Calculated properties

Task: estimate the HSE06 result for Re substituting for Sn in alpha-SnS (1 in 16).
Answer: lattice constant a 11.64 Å, lattice constant b 3.989 Å, lattice constant c 4.320 Å, mean distance from the doped site to its 3 nearest neighbours 2.378 Å and change in volume per atom -0.998 %

Q: What does PET-OMat-S (machine-learned potential) give for CrMo4Nb (P2/m, #10)?
A: The volume is 16 Å³ per atom.

Q: What does PET-OMAD-S (machine-learned potential) give for Bi2In4Li2SSe3 (C2, #5)?
A: The volume is 29 Å³ per atom.

Task: estimate the r2SCAN+rVV10 result for MoVW2Se8 (P2).
Answer: volume 21 Å³ per atom

Task: estimate the HISS result for a 2D sheet of CdI2.
Answer: calculated widest gap near the Fermi level 3.832 eV and calculated gap between filled and empty levels 3.832 eV

Task: estimate the r2SCAN+D3(BJ) result for a 2D sheet of SeTe2 (P6_3mc, #186) (4 layers).
Answer: cleavage energy 0.4 J/m²

Q: What does vdW-DF2 give for STeY2 (11-20) (P6_3/mmc, #194) (4.0 Å film)?
A: The density of states within about 0.2 eV of the Fermi level is 0.814 states/eV per atom.

Task: estimate the HSE06 result for the (010) surface of Y6Rh5Pd (Cmmm) (7.2 Å film).
Answer: calculated band gap 0.0 eV

Task: estimate the r2SCAN+SOC result for δ-H2Y (Fm-3m, #225).
Answer: density of states within about 0.4 eV of the Fermi level 0.196 states/eV per atom

Task: estimate the optB86b-vdW result for Sr substituting for Sc in Sc2IrO6 (P42/mnm) (1 in 8) (remark: doubtful: it includes the strain energy of another functional's geometry).
Answer: substitution energy 4.1 eV

Task: estimate the r2SCAN+rVV10 result for Co substituting for Ni in NbNiTe5 (P21/m) (1 in 4).
Answer: substitution energy 0.4 eV

Q: What does HSE06 give for Hf3O2Zn2Zr3 (Cm, #8)?
A: The density of states within about 0.4 eV of the Fermi level is 0.436 states/eV per atom and the energy of mixing from Zr3ZnO and Hf3ZnO in the Cmcm structure is -1.449 meV/atom.

Task: estimate the r2SCAN+D3(BJ) result for As2Ti6Zn (10-10) (P-62m, #189) (11.9 Å film).
Answer: density of states within about 0.2 eV of the Fermi level 1.032 states/eV per atom

Task: estimate the PBEsol+SOC result for Co3Cu5Ni2 (P3m1, #156).
Answer: density of states within about 0.4 eV of the Fermi level 0.768 states/eV per atom, largest spin moment on one atom 1.695 μB and largest orbital moment on one atom, in size 0.077 μB

Q: What does r2SCAN give for the point defect v_Sb^{×} (site 3 of 4) in AlIn4PSb4 (R3m, #160) (30-atom cell)?
A: The mean outward shift of the defect site's first shell of neighbours is -0.304 Å and the largest shift of a host atom is 0.558 Å.

Task: estimate the r2SCAN result for AgAl4Cu2Ir (P3m1, #156).
Answer: lattice constant a 4.197 Å and lattice constant c 7.844 Å